YSc₂In₃N₆ [I4mm, tetragonal] | r2SCAN | total energy with respect to the P4mm configuration with 40% unlike-atom pairs: -4.331 meV per atom